Calculated properties

## CuPtSr2 (#11)
DFT (r2SCAN) results
width of hyperbolic range: 0.00 eV
mean interband ε2 from 800 to 2500 nm: 16

## Pt2ZrCa (#123)
DFT (r2SCAN) results
states at the Fermi level per eV per atom of its element (Ca 3d): 0.38
states at the Fermi level per eV per atom of its element (Zr 4d): 0.83
states at the Fermi level per eV per atom of its element (Pt 5d): 0.22

## BaPb2B2O6 (#147)
r2SCAN+rVV10 shifted to the HSE06 gap results
onset of direct absorption at 1 per μm: 4.43 eV
calculated onset above band gap: 0.17 eV
onset of direct absorption at 10 per μm: 4.63 eV
direct absorption at 589 nm: 0.00 per μm
efficiency of an ideal solar cell 0.5 μm thick by direct absorption: 0.0 %

## RhCo2Zr6 (#71)
DFT (r2SCAN) results
electrons per atom (filled shells, Zr 4d): 3.1
band centre from the Fermi level (filled shells, Zr 4d): -1.98 eV
electrons per atom (filled shells, Co 3d): 7.9
band centre from the Fermi level (filled shells, Co 3d): -2.13 eV
electrons per atom (filled shells, Rh 4d): 8.3
band centre from the Fermi level (filled shells, Rh 4d): -2.94 eV

## C5H6N2O3 (#14)
r2SCAN+rVV10 results
energy of formation: -0.38 eV/atom

## Ag2Ni15La2 (#166)
DFT (r2SCAN) results
nearest neighbours (Ni–Ni): 2.41 Å
nearest neighbours (Ag–Ag): 2.54 Å
nearest neighbours (La–Ag): 2.98 Å

## PdMg2F8 (#12)
DFT (r2SCAN) results
gap slope with pressure: 23.2 meV/GPa
calculated gap slope with log volume: -1.82 eV
calculated least direct gap slope with log volume: -1.23 eV
hydrostatic bulk modulus: 78.4 GPa

## NpCaNaCl6 (#163)
r2SCAN+U results
energy of formation: -2.42 eV/atom